DFT results

Compound; Space group; Functional; Result
CaAl2SiN4; P3_121; DFT (r2SCAN); bulk modulus B 183 GPa
W3CoGa2C; Fd-3m; DFT (PBEsol); "mass density 14.41 g/cm^3; energy above the convex hull of competing phases 72 meV atom⁻¹; density of states at the Fermi level 0.62 per eV per atom"